Simulation summary

compound	space group	functional	result
Zr4InAlN2	P-6m2	r²SCAN	elastic constant (C11) 272 GPa; elastic constant (C12) 77.8 GPa; elastic constant (C13) 93.4 GPa; elastic constant (C33) 247 GPa; elastic constant (C44) 102 GPa
monoclinic iridium palladium silicide (Ir3PdSi4)	Pm	r²SCAN	elastic constant (C44) 118 GPa; elastic constant (C55) 113 GPa; elastic constant (C66) 86.2 GPa; elastic constant (C15) 3.4 GPa; elastic constant (C25) 5.5 GPa; elastic constant (C35) 3.6 GPa
tetragonal magnesium gallium sulfide (MgGa2S4)	I-4	r²SCAN	elastic constant (C16) -2.7 GPa
CaFe2F10	Pc	r2SCAN+U	elastic constant (C46) 3.9 GPa
monoclinic C4H16Ga2MnN4S4	C2/c	r2SCAN+rVV10	elastic constant (C46) -2.9 GPa
Pt2AuZn3	P4/mmm	r²SCAN	elastic constant (C11) 248 GPa; elastic constant (C12) 126 GPa; elastic constant (C13) 147 GPa; elastic constant (C33) 191 GPa; elastic constant (C44) 55.7 GPa; elastic constant (C66) 51.6 GPa
SrNiIn6	P4/mmm	r²SCAN	elastic constant (C11) 87.7 GPa; elastic constant (C12) 30.0 GPa; elastic constant (C13) 43.9 GPa; elastic constant (C33) 83.8 GPa; elastic constant (C44) 25.7 GPa; elastic constant (C66) 29.2 GPa
monoclinic K(H2SeO3)(HSeO3)	P21/c	r2SCAN+rVV10	elastic constant (C46) 1.7 GPa
trigonal calcium silver iridium fluoride (CaAgIrF6)	P-31c	r²SCAN	elastic constant (C11) 88.0 GPa; elastic constant (C12) 61.5 GPa; elastic constant (C13) 43.1 GPa; elastic constant (C33) 32.5 GPa; elastic constant (C44) 14.2 GPa; elastic constant (C15) 1.6 GPa
monoclinic Ba2GeSe4	P21/m	r2SCAN+rVV10	elastic constant (C44) 18.9 GPa; elastic constant (C55) 22.3 GPa; elastic constant (C66) 10.9 GPa; elastic constant (C15) -15.8 GPa; elastic constant (C25) 0.8 GPa; elastic constant (C35) 4.3 GPa
trigonal scandium zirconium nitride (ScZrN)	P3m1	r²SCAN	elastic constant (C11) 269 GPa; elastic constant (C12) 53.6 GPa; elastic constant (C13) 55.6 GPa; elastic constant (C33) 233 GPa; elastic constant (C44) 17.2 GPa; elastic constant (C14) 23.3 GPa
La2Mo2O9	P1	r²SCAN	elastic constant (C45) -1.8 GPa; elastic constant (C46) -3.6 GPa; elastic constant (C56) 5.0 GPa
monoclinic chromium zirconium selenide (Cr2ZrSe4)	C2/m	r²SCAN	elastic constant (C46) 7.7 GPa
monoclinic Pd-Ag-Sn compound Pd4AgSn	C2/m	r²SCAN	elastic constant (C46) -3.4 GPa
Sc6PTe3S2	C2/m	r²SCAN	elastic constant (C44) 63.3 GPa; elastic constant (C55) 62.8 GPa; elastic constant (C66) 52.3 GPa; elastic constant (C15) -17.7 GPa; elastic constant (C25) 17.8 GPa; elastic constant (C35) 0.2 GPa
Mg2PdCu2	R-3m	r²SCAN	elastic constant (C11) 169 GPa; elastic constant (C12) 69.3 GPa; elastic constant (C13) 49.0 GPa; elastic constant (C33) 162 GPa; elastic constant (C44) 34.1 GPa; elastic constant (C14) -27.5 GPa
monoclinic Ba-La-Ag compound Ba3LaAg4	Pm	r²SCAN	elastic constant (C46) 2.2 GPa
orthorhombic Cu-Au-Zn compound Cu2AuZn3	Cmmm	r²SCAN	elastic constant (C11) 176 GPa; elastic constant (C12) 96.7 GPa; elastic constant (C13) 131 GPa; elastic constant (C22) 172 GPa; elastic constant (C23) 128 GPa; elastic constant (C33) 147 GPa
monoclinic Zr6C3O2N	C2/m	r²SCAN	elastic constant (C46) 21.3 GPa
monoclinic Y6Bi3TeSe2	C2/m	r2SCAN+rVV10	elastic constant (C44) 58.6 GPa; elastic constant (C55) 58.2 GPa; elastic constant (C66) 41.7 GPa; elastic constant (C15) -22.3 GPa; elastic constant (C25) 23.0 GPa; elastic constant (C35) 0.5 GPa
tetragonal Ba-Zn-In compound BaZn2In2	I4/mmm	r²SCAN	elastic constant (C11) 86.5 GPa; elastic constant (C12) 16.7 GPa; elastic constant (C13) 35.5 GPa; elastic constant (C33) 79.5 GPa; elastic constant (C44) 39.8 GPa; elastic constant (C66) 28.4 GPa
monoclinic bismuth magnesium iridium oxide (Bi2MgIrO6)	P21/c	r²SCAN	elastic constant (C44) 76.8 GPa; elastic constant (C55) 65.3 GPa; elastic constant (C66) 56.5 GPa; elastic constant (C15) -1.6 GPa; elastic constant (C25) -6.6 GPa; elastic constant (C35) -3.2 GPa
monoclinic gold zinc germanide (Au6ZnGe2)	C2/m	r²SCAN	elastic constant (C46) -9.7 GPa
InSnSb	P3m1	r2SCAN+rVV10	elastic constant (C11) 77.8 GPa; elastic constant (C12) 15.4 GPa; elastic constant (C13) 33.9 GPa; elastic constant (C33) 61.2 GPa; elastic constant (C44) 31.9 GPa; elastic constant (C14) -14.9 GPa